Computed values

gaseous CoBr⁺, quartet, cation of: cobalt monobromide / ωB97X-D3(BJ) / d(Co–Br) 2.180 Å